Simulation summary

SrZnIn (space group P6_3/mmc, hexagonal)
functional: r2SCAN
real part ε_1 of the complex permittivity for 633 nm light: -11
ε_2 at 633 nm: 12

BaAuGa2Si (space group Imm2, orthorhombic)
functional: r2SCAN
real part ε_1 of the complex permittivity for 633 nm light: 2.5
ε_2 at 633 nm: 24

La3RhAg2 (space group Cmmm, orthorhombic)
functional: r2SCAN
⟨V_Bader⟩(La): 23.4 Å³
⟨V_Bader⟩(Rh): 27.6 Å³
⟨V_Bader⟩(Ag): 28.6 Å³

Y2Ga6Al (space group P-3m1, trigonal)
functional: r2SCAN
average partial charge on yttrium by Bader partitioning: 1.58 e
average partial charge on gallium by Bader partitioning: -0.72 e
average partial charge on aluminum by Bader partitioning: 1.19 e

Pd3Ga2 (space group R-3m, rhombohedral)
functional: r2SCAN
average partial charge on palladium by Bader partitioning: -0.40 e
average partial charge on gallium by Bader partitioning: 0.60 e

Y3Pd4Ga2 (space group C2/m, monoclinic)
functional: r2SCAN
average partial charge on yttrium by Bader partitioning: 1.73 e
average partial charge on palladium by Bader partitioning: -1.24 e
average partial charge on gallium by Bader partitioning: -0.12 e

Sr2CrVO6 (space group Fm-3m)
functional: HSE06
calculated direct band gap: 2.14 eV

LaCuGa2Al4 (space group P4/mmm, tetragonal)
functional: r2SCAN
⟨V_Bader⟩(La): 22.7 Å³
⟨V_Bader⟩(Cu): 25.7 Å³
⟨V_Bader⟩(Ga): 26.7 Å³
⟨V_Bader⟩(Al): 11.6 Å³

La8CoCu2 (space group C2/m, monoclinic)
functional: r2SCAN
net spin moment: 0.00 μ_B/atom

SrAm2(PO4)2 (space group R-3m, rhombohedral)
functional: r2SCAN
J_s: 0.97 T

Ag2SnSeS2 (space group Cmc2_1, orthorhombic)
functional: r2SCAN+rVV10
K/μ: 5.07
speed of longitudinal sound waves: 3.58 km/s
v_t: 1.41 km/s
average sound velocity: 1.60 km/s
θ_Debye: 163 K
minimum lattice thermal conductivity κ_min: 0.42 W/mK

La2Rh4AgSn3 (space group P-4m2, tetragonal), 119Sn Mössbauer spectrum
functional: r2SCAN
site-averaged isomer shift δ_IS (CaSnO3 or SnO2 reference): 1.71 mm/s

C10H20MoN2O2 (space group P-1, triclinic)
functional: r2SCAN+rVV10
electron band mass: 46.00 m_0

MnSnF4 (space group I41md)
functional: r2SCAN+U
calculated bandgap: 3.72 eV

Ti8MoAl2 (space group C2/m, monoclinic)
functional: r2SCAN
average partial charge on titanium by Bader partitioning: 0.56 e
average partial charge on molybdenum by Bader partitioning: -2.12 e
average partial charge on aluminum by Bader partitioning: -1.18 e

YNiIrGe2 (space group I-4m2, tetragonal)
functional: r2SCAN
Fermi-level density of states: 0.35 per eV per atom

OsBrCl4 (space group P-1, triclinic)
functional: r2SCAN+rVV10
Os 5d orbital occupancy per atom: 5.9
barycentre of the filled part of the Os 5d band referenced to the valence band edge E_v: -3.72 eV
Br 4p orbital occupancy per atom: 5.1
barycentre of the filled part of the Br 4p band referenced to the valence band edge E_v: -2.22 eV
Cl 3p orbital occupancy per atom: 5.3
barycentre of the filled part of the Cl 3p band referenced to the valence band edge E_v: -2.63 eV

VW4Mo3 (space group Immm, orthorhombic)
functional: r2SCAN
Fermi-level density of states: 0.43 per eV per atom

CdPo (space group F-43m)
functional: r2SCAN+rVV10
incompressibility: 37 GPa

LaYPt4Sn2 (space group P-6m2, hexagonal)
functional: r2SCAN
volume-normalized absorption cross section of a small nanosphere in water (400–700 nm): 21 μm²/μm³
volume-normalized absorption cross section of a small nanosphere in water (700–1350 nm): 7.7 μm²/μm³

Tl4SrCl6 (space group R-3c, rhombohedral)
functional: r2SCAN+rVV10
Tl 6s orbital occupancy per atom: 1.9
barycentre of the filled part of the Tl 6s band referenced to the valence band edge E_v: -3.18 eV
Tl 6p orbital occupancy per atom: 0.7
Cl 3p orbital occupancy per atom: 5.6
barycentre of the filled part of the Cl 3p band referenced to the valence band edge E_v: -1.72 eV

Pd3SbTe (space group Pmc2_1, orthorhombic)
functional: r2SCAN
d_NN(Pd–Sb): 2.60 angstrom
d_NN(Pd–Te): 2.65 angstrom

Co2Mn3Sn(PO4)6 (space group P1, triclinic)
functional: r2SCAN+U
Co 3d orbital occupancy per atom: 7.1
barycentre of the filled part of the Co 3d band referenced to the valence band edge E_v: -3.50 eV
Mn 3d orbital occupancy per atom: 4.8
barycentre of the filled part of the Mn 3d band referenced to the valence band edge E_v: -4.41 eV
Sn 5s orbital occupancy per atom: 0.6
barycentre of the filled part of the Sn 5s band referenced to the valence band edge E_v: -9.59 eV

YCoBC (space group P4/nmm)
functional: r2SCAN
Y 4d orbital occupancy per atom: 1.9
Co 3d orbital occupancy per atom: 7.8
band center ε_3d − E_F of occupied Co states: -2.17 eV
B 2p orbital occupancy per atom: 2.6
C 2p orbital occupancy per atom: 3.3
band center ε_2p − E_F of occupied C states: -2.63 eV